Simulation summary

C₃H₃FN₂O₃ (#11) by HSE06+D3(BJ) (remark: doubtful) -> direction-averaged hole mass mh (harmonic mean) 5.303 m0
CaGe₂S₃ (#139), in the CaSn₂S₃ lattice by TASK -> direction-averaged hole mass mh (harmonic mean) 0.196 m0
S₂SeTe₃Zn₆ (#1), at 2 GPa by GLLB-SC -> direction-averaged hole mass mh (harmonic mean) 0.324 m0
Ba3HfMn2O9 (P-3m1) by DFT-PBEsol -> direction-averaged hole mass mh (harmonic mean) 2.303 m0, maximum atom-resolved spin moment 2.544 μ_B
BCuS₂ (#4) by DFT-PBEsol -> direction-averaged hole mass mh (harmonic mean) 1.396 m0, Voigt–Reuss–Hill shear modulus 39.91 GPa, Young's modulus (Voigt–Reuss–Hill average) 101.2 GPa, Hill-averaged Poisson ratio 0.268, polycrystalline longitudinal elastic wave velocity vl 5.764 km s⁻¹
N (#194), under biaxial strain of +2% in the (0001) plane, other dimensions fixed by TASK (remark: doubtful) -> direction-averaged hole mass mh (harmonic mean) 3.262 m0
AgBaO₄P (#82) by DFT-r2SCAN -> direction-averaged hole mass mh (harmonic mean) 6.639 m0, optical transition energy (median) 11.02 eV
BaSrSnS4 (P21/m) by DFT-PBEsol -> direction-averaged hole mass mh (harmonic mean) 0.547 m0
C₆H₁₂N₂PdS₄ (#2), ε_biax = -1% in the (100) plane by r2SCAN+D3(BJ) -> direction-averaged hole mass mh (harmonic mean) 2.459 m0, E(ε) − E(0) 0.135 meV atom⁻¹, direction-averaged in-plane stress σip (positive for tension) -0.213 GPa
Ba₂HfOS₃ (#71) by DFT-PBEsol -> direction-averaged hole mass mh (harmonic mean) 0.597 m0, Voigt–Reuss–Hill shear modulus 38.27 GPa, Young's modulus (Voigt–Reuss–Hill average) 98.46 GPa, Hill-averaged Poisson ratio 0.286, polycrystalline longitudinal elastic wave velocity vl 4.723 km s⁻¹
GaO₆Y₃ (#36), ε_biax = +1% in the (001) plane by DFT-r2SCAN (remark: doubtful) -> direction-averaged hole mass mh (harmonic mean) 1.800 m0
Pb2B2SiO7 (P-421m), on the lattice of Ca2B2SiO7 by DFT-PBEsol -> direction-averaged hole mass mh (harmonic mean) 5.756 m0